| crystal | symmetry | case | functional | remark | result | experiment |
|---|---|---|---|---|---|---|
| tetragonal Hf₂Pd₂InBi | I4̄2d | (101) facet, terminated by a half-occupied layer of Pd, with HfBi, Pd and HfIn beneath | DFT-r2SCAN | - | mean in-plane tensile surface stress 1.5 N/m | - |
| bixbyite In₂O₃ | Ia3̄ | nearest-neighbor v_In–F_O pair | PBE0 | the host may rearrange around F_O–v_In(+2); the host may rearrange around F_O–v_In(+1) | charge-state transition level (2+/1+) referenced to the VBM 0.97 eV | - |
| Bi₂Te₂Se₀.₂₆₇S₀.₇₃₃ | R3̄m | disordered solid solution | r²SCAN+rVV10 | - | mixing enthalpy ΔH_mix 1.5 meV atom⁻¹; mixing enthalpy interaction parameter 0.039 eV per shared site; density ρ 7.41 g cm⁻³; (V − V_Vegard)/V_Vegard -0.1 % | - |
| paramontroseite VO2 | Pnma | - | r²SCAN+U | - | E_form -2.38 eV atom⁻¹ | VO2 (distorted TiO2 type, P21/c): formation enthalpy -718 kJ/mol |
| mitrofanovite Pt3Te4 | R-3m | - | r²SCAN+rVV10 | - | E_form -0.41 eV atom⁻¹ | - |
| monoclinic Cs₂PaF₇ | C2/c | (001) facet, F-terminated, with F and Cs beneath, from the bulk band edges | DFT-r2SCAN | - | IP 8.23 eV | - |
| triclinic Gd₃CuO₆ | P1̄ | Cu–Gd antisite pair, charge: 0 | DFT-r2SCAN | ends as another defect, in which an exchanged atom lies far from the site that it was given | formation energy of a pair of neighbouring anti-site defects 0.99 eV | - |
| tetragonal Pr₂O₂Te | I4/mmm | Oᵢ defect, in the growth limit that most favours this defect | r²SCAN with HSE06 band edges | further charges may be stable | E_form (EF at midgap) 0.97 eV | - |
| cubic K₃SbSe₃ | P2₁3 | (210) facet, Sb-terminated, with K and Se beneath | r²SCAN+rVV10 | - | surface energy 0.41 J/m² | - |
| ZrNBr | R-3m | Zr vacancy | DFT-HSE06 | - | charge-state transition level (3-/4-) referenced to the VBM 1.54 eV; charge-state transition level (3-/4-) under the CBM 0.83 eV | - |
| NiC2O4 | P21/c | (001) surface, ending in O over O and C | r²SCAN+U | - | on-site magnetic moment μ of the outermost Ni atoms 1.69 μ_B | - |
| monoclinic Cu₂ZnSnTe₂Se₂ | C2 | (001) facet, terminated by a half-occupied layer of Zn, with Te beneath | r²SCAN+rVV10 | - | average surface energy of the two slab faces 0.58 J/m²; half the trace of the mean surface stress tensor (tensile positive) 0.1 N/m | - |
| triclinic CaSn₂F₆ | P1̄ | Sn_Ca defect, in the growth limit that most favours this defect | r²SCAN+rVV10 with HSE06 band edges | further charges may be stable | E_form (EF at midgap) 0.42 eV | - |
| orthorhombic TiCoP | Pnma | - | DFT-r2SCAN | - | closest Co–P contact distance 2.23 Å; closest Ti–P contact distance 2.51 Å | - |
| tetragonal Y₂VO₄(PO₄) | I4̄m2 | (310) facet, O-terminated, with O, YVO (out of YVO₂) and O beneath, from the bulk band edges | DFT-r2SCAN | - | IP 7.99 eV | - |
| alpha-quartz-type GaAsO₄ | P3₁21 | Si_As defect, in the growth limit that most favours this defect | r²SCAN with HSE06 band edges | further charges may be stable | formation energy at the VBM for charge state 0 1.86 eV; formation energy at the VBM for charge state -1 4.38 eV | - |
| tetragonal Zr₄N₃ | I4/mmm | (001) facet, Zr₂N-terminated, with Zr beneath | DFT-r2SCAN | - | workfunction 3.12 eV | - |
| monoclinic TiSi₂O₆ | C2/c | Al_Ti defect, in the growth limit that most favours this defect | r²SCAN with HSE06 band edges | - | E_form (EF at midgap) 0.72 eV | - |
| WO3 | Pbcm | (010) surface, ending in half a plane of O over half a plane of O and W, from the bulk band edges | DFT-HSE06 | - | conduction band minimum below the vacuum level 5.94 eV | WO3 (P21/c): electron affinity 6.4 eV |
| orthorhombic Cs₄Zn₃F₁₀ | Cmce | (010) facet, CsF-terminated, with Zn beneath, from the bulk band edges | DFT-HSE06 | - | conduction band minimum below the vacuum level 0.10 eV | - |
| Pd0.492Ag0.508 | Fm-3m | random alloy | DFT-r2SCAN | - | mean separation between nearest-neighbor palladium atoms 2.81 Å; mean nearest-neighbour Pd–Ag distance 2.83 Å; mean separation between nearest-neighbor silver atoms 2.85 Å | - |
| Cd2Sn2AsP3 | C2 | O on P's site, site 2b at 0 0.75 0.5, in the growth that favours it most | r²SCAN+rVV10 with HSE06 band edges | further charges may be stable | formation energy at the VBM for charge state +1 1.17 eV; formation energy at the VBM for charge state 0 1.96 eV; formation energy at the VBM for charge state -1 2.63 eV | - |
| tetragonal Ag₂CuPS₄ | I4̄ | (101) facet, terminated by a half-occupied layer of Ag, with S beneath, from the bulk band edges | DFT-r2SCAN | - | conduction band minimum below the vacuum level 3.79 eV | - |
| trigonal Ca₂Bi₂Se₅ | P3̄m1 | F_Se defect, defect at 2d (1/3, 2/3, 0.8), optimal synthesis conditions for its formation | r²SCAN+rVV10 with HSE06 band edges | further charges may be stable | formation energy at the VBM for charge state +1 0.45 eV; formation energy at the VBM for charge state -1 2.31 eV | - |